Computed values

With HSE06-D3(BJ)//r2SCAN+rVV10, we obtain for the reaction Al* + 3 F* + CO(g) → Al vacancy + AlF3(CO)(g) at a top Al atom (originally bonded to 6 F) on alpha-AlF3 (01-12), 6-fold coordinated site (1.92 nm² supercell) (remark: not checked against measurements) an overall reaction energy per atom removed of 4.61 eV. With HSE06-D3(BJ)//r2SCAN+rVV10, we obtain for the etch reaction SnF4(s) + 2 THF(g) → SnF4(THF)2(g) of bulk solid phase of SnF4 in I4/mmm (remark: only r2SCAN+rVV10 has a lab check's verdict) an overall reaction energy per atom removed of -0.11 eV. Calculations on the reaction Zr* + 4 F* + Hdmae(g) → Zr vacancy + ZrF3(dmae)(g) + HF(g) (dmae = 2-dimethylaminoethoxide) at a top Zr atom (originally bonded to 6 F; already out on the surface, 6.4 Å from its lattice site) on ZrO2(-111) (monoclinic, fluorinated surface, 18.0 F/nm²) (on a reconstructed surface, cell area 1.33 nm²) with rev-vdW-DF2//r2SCAN+rVV10 (remark: r2SCAN+rVV10 missed its lab check on which materials etch; the surface has many rebuilt forms, and lower ones may exist; the surface is metastable, as it has a lower form) yield an overall reaction energy per atom removed of 1.81 eV. Calculations on the reaction Y* + 3 F* + 2 CH3OH(g) → Y vacancy + YF(OCH3)2(g) + 2 HF(g) at a top Y atom (originally bonded to 8 F) on YF3(010) (1.66 nm² supercell) with RPBE//r2SCAN+rVV10 (remark: r2SCAN+rVV10 missed its lab check on which materials etch) yield an overall reaction energy per atom removed of 4.72 eV. Calculations on the etch reaction BaF2(s) + 2 HCOOH(g) → Ba(HCOO)2(g) + 2 HF(g) of bulk solid phase of BaF2 in Fm-3m with rev-vdW-DF2//r2SCAN+rVV10 (remark: only r2SCAN+rVV10 has a lab check's verdict) yield an overall reaction energy per atom removed of 3.42 eV. With rev-vdW-DF2//r2SCAN+rVV10, we obtain for the reaction Cr* + 3 F* + 2 HCl(g) → Cr vacancy + CrFCl2(g) + 2 HF(g) at a top Cr atom (originally bonded to 5 F) on CrF3(01-12) at its fivefold site (1.27 nm² cell) (remark: r2SCAN+rVV10 missed its lab check on which materials etch; includes a rearrangement of the surface; its electronic state is in doubt) an overall reaction energy per atom removed of 4.57 eV. Calculations on the reaction Zn* + 2 F* + SiCl4(g) → Zn vacancy + ZnFCl(g) + SiFCl3(g) at a top Zn atom (originally bonded to 5 F) on ZnF2(101) (1.32 nm² cell) with RPBE//r2SCAN+rVV10 (remark: r2SCAN+rVV10 missed its lab check on which materials etch) yield an overall reaction energy per atom removed of 0.97 eV. With ωB97M-V//r2SCAN+rVV10, we obtain for the reaction Hf* + 4 F* + 4 CH3OH(g) → Hf vacancy + Hf(OCH3)4(g) + 4 HF(g) at a top Hf atom (originally bonded to 6 F) on HfF4(-111) (1.78 nm² cell) (remark: r2SCAN+rVV10 missed its lab check on which materials etch) an overall reaction energy per atom removed of 4.73 eV. Calculations on the reaction Sc* + 3 F* + 2 HI(g) → Sc vacancy + ScFI2(g) + 2 HF(g) at a top Sc atom (originally bonded to 5 F) on (100) ScF3 at the fivefold site (1.62 nm² supercell) with ωB97M-V//r2SCAN+rVV10 (remark: r2SCAN+rVV10 missed its lab check on which materials etch; includes a rearrangement of the surface; the vacancy's form may be peculiar to r2SCAN+rVV10) yield an overall reaction energy per atom removed of 5.89 eV. With r2SCAN+rVV10, we obtain for the reaction Li* + F* + Htfac(g) → Li vacancy + Li(tfac)(g) + HF(g) (tfac = trifluoroacetylacetonate) at a top Li atom (originally bonded to 5 F) on LiF(100) (1.18 nm² supercell) (remark: this method missed its lab check on which materials etch) an overall reaction energy per atom removed of 3.31 eV. With rev-vdW-DF2//r2SCAN+rVV10, we obtain for the reaction Mn* + 2 Cl* + 2 H2O(g) → Mn vacancy + Mn(OH)2(g) + 2 HCl(g) at a top Mn atom (originally bonded to 5 Cl) on MnCl2(10-14) (1.58 nm² supercell) (remark: r2SCAN+rVV10 missed its lab check on which materials etch) an overall reaction energy per atom removed of 3.90 eV. Calculations on the reaction Al* + 3 F* + 3 Hdmae(g) → Al vacancy + Al(dmae)3(g) + 3 HF(g) (dmae = 2-dimethylaminoethoxide) at a top Al atom (originally bonded to 3 O and 3 F) on fluorinated alpha-Al2O3(0001), 15.3 F/nm² (1.37 nm² supercell) with RPBE//r2SCAN+rVV10 (remark: r2SCAN+rVV10 missed its lab check on which materials etch) yield an overall reaction energy per atom removed of 3.40 eV. With ωB97M-V//r2SCAN+rVV10, we obtain for the etch reaction InF3(s) + THF(g) → InF3(THF)(g) of bulk solid phase of InF3 in R-3c (remark: only r2SCAN+rVV10 has a lab check's verdict) an overall reaction energy per atom removed of 2.13 eV. Calculations on the reaction Fe* + 3 F* + Sn(acac)2(g) → Fe vacancy + FeF2(acac)(g) + SnF(acac)(g) at a top Fe atom (originally bonded to 5 F) on FeF3(01-12) at its fivefold site (1.33 nm² cell) with rev-vdW-DF2//r2SCAN+rVV10 (remark: r2SCAN+rVV10 missed its lab check on which materials etch) yield an overall reaction energy per atom removed of 2.75 eV.